Simulation summary

antiperovskite rubidium auride oxide [Pm3̄m, cubic] by LDA => formation energy -0.72 eV per atom
Mo2GeSi3 [Amm2] by SevenNet-l3i5 (machine-learned potential) => formation energy -0.40 eV per atom
CuZn₂Ga [P6₃/mmc, hexagonal] by PET-OMat-S (machine-learned potential) => elastic constant C44 16.62 GPa, Poisson's ratio (Hill average) 0.368, longitudinal speed of sound in a polycrystal 3.856 km/s, transverse speed of sound in a polycrystal 1.760 km/s, elastic Debye temperature 238.9 K
GeBiTe₂Se [C2, monoclinic], (001) in-plane biaxial strain of -1% by r²SCAN+D3(BJ) => lowest optical phonon at the zone centre (negative if imaginary) 25.55 cm⁻¹
Ca₂CuN₂ [I4/mmm, tetragonal] by r²SCAN => formation energy -0.70 eV per atom
WFe₂Ni [P4/mmm, tetragonal], under an applied pressure of 2.5 GPa by PBEsol+DMFT => largest lasting moment of a d shell in the paramagnet 0.616 μB, largest instantaneous moment of a d shell 1.866 μB, mass enhancement of the quasiparticles 1.835
MgBeCd₄Se₂Te₄ [C2, monoclinic], under uniaxial strain of +2% in the [010] direction, other dimensions fixed by PBEsol => energy relative to the unstrained cell 2.036 meV/atom, uniaxial stress, positive in tension 1.101 GPa
GaAl3 [Cmmm] by r²SCAN => volume 16.1 Å³ per atom
Cd₃Sn [Pm3̄m, cubic] by r²SCAN => bulk modulus 52 GPa
Sc₃InB₄ [Pmmm, orthorhombic] by PBEsol => density of states within about 0.2 eV of the Fermi level 0.381 states/eV per atom, shear modulus (Hill average) 114.3 GPa, Young's modulus (Hill average) 267.7 GPa, Poisson's ratio (Hill average) 0.171, longitudinal speed of sound in a polycrystal 7.708 km/s, transverse speed of sound in a polycrystal 4.856 km/s
BaYLi₂ [P4/mmm, tetragonal] by WC => density of states within about 0.4 eV of the Fermi level 1.303 states/eV per atom
Li₂SrS₂ [P3̄m1, trigonal], lattice fixed to that of Li₂SrSe₂ by G0W0+BSE => refractive index at 589 nm with excitons 2.123